At the PET-OMat-S (machine-learned potential) level, a (110)-oriented VIrCuGa surface (F-43m) (film thickness 10.5 Å) shows a γ<sub>surf</sub> of 1.57 J m⁻².

According to PET-OMAD-S (machine-learned potential), Pb substituting for Ge in La4GeAs2 (I-42d) (1 in 4) has a substitutional energy of 0.59 eV.

At the MS-PBEl level, a neutral S vacancy in LaYSeS (R3m) (28-atom cell) shows a N(E) within ~0.4 eV of E<sub>F</sub> of 0.504 states/eV per atom.

According to HSE06, a (10-10)-oriented MgYAu<sub>2</sub> surface (P6<sub>3</sub>/mmc) (film thickness 4.0 Å) has a N(E) within ~0.2 eV of E<sub>F</sub> of 0.574 states/eV per atom.

At the HSE06 level, a neutral Sn vacancy (V<sub>Sn</sub>) in Cs<sub>2</sub>SnHgBr<sub>6</sub> (Fm-3m) (supercell size: 40 atoms) shows a theoretical largest E<sub>g</sub> near the Fermi energy of 0.699 eV and a maximum atom-resolved spin moment of 0.196 μB.

At the r²SCAN+D3(BJ) level, V<sub>2</sub>Se<sub>3</sub>SN<sub>6</sub>Cl<sub>4</sub> (P1) (remark: doubtful) shows a hole effective mass (harmonic mean over directions) of 3.045 m0.

According to HSE06, a (110)-oriented CoPtNi<sub>2</sub> surface (P4mm) (film thickness 5.5 Å) (remark: doubtful: it includes the strain energy of another functional's geometry) has a γ<sub>surf</sub> of 1.70 J m⁻².

According to HSE06+D3(BJ), a freestanding sheet of TaMoS<sub>2</sub>Se<sub>2</sub> (P2/m) (2-layer slab) has an E<sub>vac</sub> − E<sub>F</sub> of 5.69 eV.

At the Stillinger-Weber (force field) level, the (100) surface of CdZn4S5 (Imm2) (7.7 Å film) shows a γ<sub>surf</sub> of 1.12 J m⁻².

At the HSE06 level, Nb-site Hf (Hf<sub>Nb</sub>) (8-fold site) in Nb<sub>6</sub>Fe<sub>7</sub> (R-3m) (16.7% Hf-doped) shows a N(E) within ~0.4 eV of E<sub>F</sub> of 0.521 states/eV per atom, a spin polarization near E<sub>F</sub> of 35.90 %, a net magnetic moment of the simulation cell (spin only) of 16.33 μB and a maximum atom-resolved spin moment of 3.121 μB.

According to PET-OMat-S (machine-learned potential), neutral Ti on the Si site (Ti<sub>Si</sub>) (next to 2 Ir and 7 Ti) in Ti<sub>3</sub>Ir<sub>2</sub>Si<sub>3</sub> (Cmcm) (pure-element reservoirs, 48-atom supercell) has a formation enthalpy of 2.09 eV.

At the HSE06 level, Ba<sub>2</sub>LaTi<sub>3</sub>O<sub>9</sub> (P2/m) shows a N(E) within ~0.4 eV of E<sub>F</sub> of 0.197 states/eV per atom.

At the HSE06 level, a (110)-oriented V<sub>4</sub>Mo<sub>5</sub> surface (C2/m) (film thickness 7.4 Å) shows a theoretical energy gap of 0.00 eV.

According to r²SCAN-L, neutral Mo on the W site (Mo<sub>W</sub>) in B2 WMo (Pm-3m) (32-atom cell, Mo-rich growth conditions) (remark: doubtful: it includes the strain energy of another functional's geometry) has a formation enthalpy of 0.01 eV.

At the MACE-MPA-0 (machine-learned potential) level, SrRh<sub>2</sub>As<sub>2</sub> (P2<sub>1</sub>/c) shows an incompressibility of 60 GPa.

At the OFR2 level, neutral Sc on the Pd site (Sc<sub>Pd</sub>) in ScPdGa<sub>5</sub> (P4/mmm) (supercell size: 28 atoms) shows a N(E) within ~0.4 eV of E<sub>F</sub> of 0.373 states/eV per atom.